DFT results

C₁₁H₁₆O₈ [#4] was studied in r²SCAN+rVV10, where its minimum H–O interatomic distance equals 0.97 Å, its minimum C–H interatomic distance equals 1.08 Å and its minimum C–O interatomic distance equals 1.22 Å.